First-principles data

r2SCAN+rVV10 predicts that the reaction B (adatom) + Si (top layer) → B (top layer) + Si (adatom) (an adatom's exchange into the top layer) on clean (2×1)-reconstructed Si0.75Ge0.25(001) under −1.0% epitaxial strain, matched to Si (cell cross-section 2.36 nm² parallel to the surface) (remark: one random arrangement of the alloy) has a lower bound on the imaginary mode frequency at the first-order saddle point of 208 cm-1. r2SCAN+rVV10 predicts that the reaction MoO2(acac)2 → MoO2(acac)* + acac* (MoO2(acac)2 = bis(acetylacetonato)dioxomolybdenum) on a-TiO2 with a surface OH coverage of 4.1 per nm² (cell footprint 1.46 nm²) (remark: an unconfirmed saddle; one patch of a glass that a learned potential made) has a minimum possible magnitude of the transition state's imaginary frequency of 965 cm-1. r2SCAN+rVV10 gives the etch step (*Si)2(*SiH)SiF + HF(g) + HF(g) → (*Si)2SiF2 + *SiH2 + HF(g) (HF breaking the Si-Si dimer bond, with a second HF as the proton's relay) on dimer-reconstructed Si(100)-(2×1) surface with each dimer atom capped by one H (simulation cell with a 1.18 nm² cross-section parallel to the surface) a lower bound for the TS imaginary mode (magnitude) of 506 cm-1. r2SCAN+rVV10 gives the reaction C6H6N* + H2 → aniline + H* at a full inhibitor layer of aniline (bound by aniline → C6H6N* + ½ H2; 2.6 per nm²) on bare molybdenum(110) (cell footprint 1.54 nm²) a minimum possible magnitude of the transition state's imaginary frequency of 1101 cm-1 and a zero-point vibrational energy (ZPVE) correction to the transition-state energy vs separated reactants of 0.09 eV. r2SCAN+rVV10 gives the etch step *Al + *OH + HCl(g) → *Al-Cl + H2O(g) (HCl turning OH into H2O) on AlN(10-10) passivated with a single OH on every outermost Al and a single H on every outermost N (computational cell spanning 0.93 nm² in the surface plane) (remark: the saddle covers only a later part of the step; the surface is metastable, as it has a lower form; so low a frequency is only rough) a lower-bound value of the transition structure's imaginary frequency of 135 cm-1. r2SCAN+rVV10 gives the etch step (*N)3SiF + HCl(g) → (*N)2SiClF + *NH (HCl breaking the Si-N back bond) on a-Si3N4 (4.3 F nm⁻², 4.3 NH nm⁻²) (Si center, neighbors before reaction F (1.58 Å), N (1.73 Å), N (1.77 Å) and N (1.80 Å), scission of the 1.77 Å bond, 1.16 nm² cell) (remark: one patch of a glass that a learned potential made; one site of one small amorphous model; the saddle covers only a later part of the step; the surface is metastable, as it has a lower form; so low a frequency is only rough) a lower-bound value of the transition structure's imaginary frequency of 111 cm-1. r2SCAN+rVV10 predicts that the etch step PF3(g) → F (on 1 Ge) + PF2 (on 1 Ge) (PF3 breaking its P-F bond) on p(2×2) buckled-dimer reconstruction of clean Ge(100) (computational cell spanning 1.28 nm² in the surface plane) (remark: so low a frequency is only rough) has a lower-bound value of the transition structure's imaginary frequency of 182 cm-1. r2SCAN+rVV10 predicts that the etch step (*O)3Si(OH) + H2O(g) → (*O)2Si(OH)2 + *OH (H2O breaking the Si-O back bond, with a neighbouring group of the surface as the proton's relay) on a-SiO2 surface with OH coverage of 4.1 nm⁻² (initial coordination shell of the reacting Si: 4 O at 1.59, 1.62, 1.64 and 1.65 Å, scissile bond 1.65 Å, supercell area 1.45 nm²) (remark: one patch of a glass that a learned potential made; one site of one small amorphous model; the surface is metastable, as it has a lower form) has a lower-bound value of the transition structure's imaginary frequency of 815 cm-1. r2SCAN+rVV10 gives the reaction C11H19O2* + H2O → Hthd + OH* at a full inhibitor layer of 2,2,6,6-tetramethyl-3,5-heptanedione (enol) (bound by Hthd → C11H19O2* + ½ H2; 1.3 per nm²) on bare tungsten(110) (cell footprint 1.48 nm²) a minimum possible magnitude of the transition state's imaginary frequency of 272 cm-1 and a zero-point vibrational energy (ZPVE) correction to the transition-state energy vs separated reactants of 0.02 eV. r2SCAN+rVV10 gives the etch step *OH + *OH → *O + H2O(g) (H2O forming from OH and a neighbouring OH; once the site has reacted with 2 HF) on clean TiO2-terminated (001) surface of tetragonal SrTiO3 (simulation cell with a 1.21 nm² cross-section parallel to the surface) a lower bound for the TS imaginary mode (magnitude) of 409 cm-1. r2SCAN+rVV10 gives the reaction Si (adatom) + Sb (top layer) → Si (top layer) + Sb (adatom) (an adatom's exchange into the top layer) on clean Si(001)-(2×1) surface with Sb as the topmost atomic layer (cell cross-section 2.36 nm² parallel to the surface) a lower bound on the imaginary mode frequency at the first-order saddle point of 77 cm-1. r2SCAN+rVV10 gives the etch step (*NH)(*O)SiF2 + HCl(g) → (*O)SiClF2···*NH2 (HCl adding across the Si-N back bond; once the site has reacted with 1 HF) on amorphous Si2N2O terminated with 1.7 NH2, 3.4 OH and 3.4 NH groups per nm² (at the Si initially coordinated to two F (1.58, 1.60 Å), one O (1.62 Å) and one N (1.68 Å), 1.18 nm² surface cell) (remark: one patch of a glass that a learned potential made; one site of one small amorphous model; other bonds change too; the saddle covers only a later part of the step; the surface is metastable, as it has a lower form; so low a frequency is only rough) a lower-bound value of the transition structure's imaginary frequency of 86 cm-1.